Computed values

Si(100)-(2×1):H,OH (one of each per dimer, OH at the same end of every dimer in a row), band of the Hf-O stretch of O bonded to Hf and Si (mixed with the motion of the slab's own bonds; Si-O stretch of O bonded to Hf and Si; one mode per cell) at the reacting site after the step O-H* + HfCl4 → O-HfCl3* + HCl, computational cell 1.2 nm² in area; r2SCAN+rVV10 (remark: the product may have lower forms; less sure, as it couples to atoms that were held); assigned motion's contribution to the vibrational band 42 %
a-SiO$_{2}$ surface at a coverage of 4.1 OH/nm², band of the twist of CH2 bonded to C and N (mixed with the rock of CH3 bonded to C; 3 modes per cell) at the reacting site after the step O-H* + Hf(NEtMe)4 → O-Hf(NEtMe)3* + HNEtMe, computational cell 1.5 nm² in area; r2SCAN+rVV10 (remark: one small patch, and a learned potential made the glass; the product may have lower forms); assigned motion's contribution to the vibrational band 64 %